Simulation summary

Within LAK on r²SCAN geometries, a Zn atom (bonded to 4 O; 3.71 Å from the defect) at an O vacancy (charge 0; the missing O was bonded to 2 In and 1 Zn; nearest metals Zn at 1.7 Å, In at 1.8 Å, In at 2.3 Å, Ga at 3.2 Å and Ga at 3.2 Å) in amorphous InGaZnO<sub>4</sub> quenched at 270 K/ps (remark: such values missed their lab check; a learned potential made the glass) is found to have a QCC C_Q for Zn-67 of 24.7 MHz.
Within r²SCAN with semicore states, a Zn atom (bonded to 4 O at 1.94 to 2.02 Å) (the higher in coupling of 2 such) in amorphous 5:1:6 indium-gallium-zinc oxide (defect-free quenched configuration #2) (remark: such values missed their lab check; a learned potential made the glass) is found to have a QCC C_Q for Zn-67 of 31.2 MHz.
A Zn atom (bonded to 4 O; 2.47 Å from the defect) at an O vacancy holding two H (charge +2; as one H on metal and a hydroxyl; the missing O was bonded to 1 In and 3 Zn; nearest metals Zn at 2.0 Å, Zn at 2.0 Å, In at 2.1 Å, Zn at 2.4 Å and Zn at 3.6 Å) in amorphous 1:1:2 indium-gallium-zinc oxide was studied in HSE06 on r²SCAN geometries (remark: such values missed their lab check; a learned potential made the glass), where its QCC C_Q for Zn-67 equals -11.5 MHz.
A Zn atom (bonded to 4 O; to 5 O without the defect; 2.87 Å from the defect) at interstitial H (charge +1; as a hydroxyl; nearest metals Ga at 2.3 Å, Zn at 2.5 Å, In at 2.5 Å, Ga at 2.6 Å and Zn at 2.9 Å) in amorphous 2:1:2 indium-gallium-zinc oxide was studied in LAK on r²SCAN geometries (remark: such values missed their lab check; a learned potential made the glass), where its QCC C_Q for Zn-67 equals 21.9 MHz.